Computed values

compound & system & theory & remark & result \\
\hline
a-InGaZnO$_4$ obtained at a quenching rate of 3 K ps⁻¹ & O atom (of a hydroxyl; neighbours Ga at 1.90 Å (which has 4 O), Ga at 2.03 Å (5 O); H at 0.978 Å; 0.98 Å from the defect) at interstitial H (charge +1; as a hydroxyl; nearest metals Ga at 2.3 Å, Ga at 2.4 Å, In at 2.6 Å, Ga at 3.0 Å and Ga at 3.0 Å) & LAK on r2SCAN geometries & such values missed their lab check; a learned potential made the glass & C_Q (e²qQ/h) of ¹⁷O 5.36 MHz; quadrupolar asymmetry 0.84 \\
non-crystalline In–Ga–Zn oxide with [In]:[Ga]:[Zn] = 1:1:4 & O atom (bonded to 3 In and 1 Zn; 2.29 Å from the defect) at interstitial H (charge +1; as a hydroxyl; nearest metals Zn at 2.3 Å, Zn at 2.5 Å, Zn at 2.5 Å, In at 2.6 Å and Ga at 2.7 Å) & HSE06 on r2SCAN geometries & such values missed their lab check; a learned potential made the glass & C_Q (e²qQ/h) of ¹⁷O -2.33 MHz \\